DFT results

crystal	system	theory	remark	Fermi level, counted upwards from the conduction band minimum, at which the ion takes two electrons and parts into a neutral O vacancy and a distant ion (charge +1) [eV]
Cl on O's site in amorphous In-Ga oxide (In:Ga = 1:5)	at an O site originally bonded to Ga at 1.87 Å, Ga at 1.91 Å, Ga at 1.92 Å	HSE06 (relaxed in HSE06)	a learned potential made the glass; not checked against measurements; one site in one model; includes a lasting rearrangement of the glass	0.26
Cl_O defect in a-In-Ga-Zn-O with a cation ratio of In:Ga:Zn = 3:2:1	O site with d(O–Ga) = 1.97 Å and d(O–In) = 2.12, 2.19, 2.22 Å in the defect-free cell	HSE06	a learned potential made the glass; not checked against measurements; one site in one model	0.25
Cl dopant at the O site of amorphous In-Zn-O with cation ratio In:Zn = 1:1	site mean	HSE06 (relaxed in HSE06)	a learned potential made the glass; not checked against measurements; the sites that gave a value needn't be typical; some of the neutral vacancies are shallow in r2SCAN, and may ionise in a larger cell	0.71
F_O defect in amorphous InGaZnO<sub>4</sub>	O site with d(O–Ga) = 2.02 Å and d(O–In) = 2.11, 2.16, 2.29 Å in the defect-free cell	HISS	a learned potential made the glass; not checked against measurements; one site in one model	0.38
F_O defect in a-In-Ga-Zn-O with a cation ratio of In:Ga:Zn = 3:1:2	site mean	DD-PBE0	a learned potential made the glass; not checked against measurements; the sites that gave a value needn't be typical; some of the neutral vacancies are shallow in r2SCAN, and may ionise in a larger cell	0.26
F on O's site in amorphous In2O3	at an O site originally bonded to In at 2.12 Å, In at 2.15 Å, In at 2.17 Å, In at 2.47 Å	HISS	a learned potential made the glass; not checked against measurements; one site in one model; includes a lasting rearrangement of the glass	0.52
Cl_O defect in a-In-Ga-Zn-O with a cation ratio of In:Ga:Zn = 1:1:2	site: O, original bond lengths: O–Zn 1.97 and 2.07 Å, O–In 2.13 and 2.29 Å	r2SCAN	a learned potential made the glass; not checked against measurements; one site in one model	0.81
Cl dopant at the O site of amorphous Ga-Zn-O with cation ratio Ga:Zn = 1:2	O site originally coordinated by two Ga at 1.83 and 1.85 Å and one Zn at 1.99 Å	DD-PBE0	a learned potential made the glass; not checked against measurements; one site in one model; includes a lasting rearrangement of the glass	-0.33
F dopant at the O site of amorphous In-Ga-O with cation ratio In:Ga = 1:1	O site originally coordinated by two Ga at 1.84 and 1.86 Å and one In at 2.08 Å	HSE06	a learned potential made the glass; not checked against measurements; one site in one model	0.68
Cl_O defect in a-In-Ga-Zn-O with a cation ratio of In:Ga:Zn = 2:3:1	site mean	DD-PBE0	a learned potential made the glass; not checked against measurements; the sites that gave a value needn't be typical	-0.18
Cl dopant at the O site of amorphous Ga-Zn-O with cation ratio Ga:Zn = 1:5	O site with d(O–Ga) = 1.84 Å and d(O–Zn) = 1.96, 2.06, 2.15 Å in the defect-free cell	HISS	a learned potential made the glass; not checked against measurements; one site in one model	-0.41
F dopant at the O site of amorphous In-Ga-O with cation ratio In:Ga = 3:1	site: O, original bond lengths: O–Ga 1.84 and 1.98 Å, O–In 2.24 and 2.43 Å	r2SCAN	a learned potential made the glass; not checked against measurements; one site in one model	0.96